Computed values

formula  method  valence-band offset (Na3AgO2 minus Cu2CdSiTe4) [eV]  conduction-band offset (Na3AgO2 minus Cu2CdSiTe4) [eV]
orthorhombic Na3AgO2 (110)/tetragonal Cu2CdSiTe4 (001) heterojunction  r2SCAN+rVV10 with HSE06 band edges  -0.340  0.815